Simulation summary

We ran r2SCAN on Hf15SiO32 (P1) and found that its average volume per atom is 11.1 Å³/atom.

We ran r2SCAN+rVV10 on the (01-12) facet of BiPbZnSb (R3m) (remark: perhaps lowered by a distortion) and found that its specific surface energy is 0.48 J/m^2.